Calculated properties

Ba1 Se4 Ti1 Zn1, (100) slab, ca. 12 Å thick, in the ordered crystal's own setting, outermost Se sites occupied by Te
functional: HISS
conduction band minimum below the vacuum level: 3.88 eV